Calculated properties

[MS2] germanium monosulfide, isolated sheet, +1% biaxial strain in its plane: energy relative to the unstrained cell = 0.911 meV/atom, mean in-plane stress, positive in tension = 0.491 N/m
[LDA] monoclinic Si₂CGe (No. 8), +3.6% shear strain between [010] and [001]: density of states within about 0.2 eV of the Fermi level = 0.131 states/eV per atom
[r2SCAN] 2H-CuAlO2 (P63/mmc), -1.2% biaxial strain in the (0001) plane: energy relative to the unstrained cell = 3.415 meV/atom, mean in-plane stress, positive in tension = -4.727 GPa
[LDA] rhombohedral Ge₃Ga₂Te₆ (No. 160): formation energy = -0.15 eV/atom
[PBE+U] BaLa3Cr4O12 (Pm): formation energy = -3.02 eV/atom
[r2SCAN] orthorhombic TiNb₅N₆ (No. 65): density of states within about 0.4 eV of the Fermi level = 0.454 states/eV per atom
[r2SCAN] trigonal AgSn (No. 156): mean Fermi velocity = 11.61 10⁵ m/s
[MACE-MPA-0 (machine-learned potential)] tetragonal Sr₂HfNbO₆ (No. 123): shear modulus (Hill average) = 82.55 GPa, Young's modulus (Hill average) = 211.3 GPa, elastic constant C11 = 262.6 GPa, elastic constant C12 = 136.3 GPa, elastic constant C13 = 78.42 GPa, elastic constant C33 = 330.9 GPa
[PBE] Ta₂GeO₂, isolated sheet: density of states within about 0.2 eV of the Fermi level = 0.648 states/eV per atom
[PET-MAD-S 1.6+D3(BJ) (machine-learned potential)] rhombohedral InGa₃O₆ (No. 146), -0.75% uniaxial strain along [0001]: energy relative to the unstrained cell = 0.471 meV/atom, uniaxial stress, positive in tension = -1.962 GPa
[WC] orthorhombic Mn₃AgZn₄ (No. 65), on the lattice of Mn3CuZn4: magnetic moment = 1.03 μB/atom
[PBEsol] monoclinic CuMnV₂Te₇ (No. 5): density of states within about 0.4 eV of the Fermi level = 0.653 states/eV per atom, spin polarisation near the Fermi level = 3.41 %, largest spin moment on one atom = 3.330 μB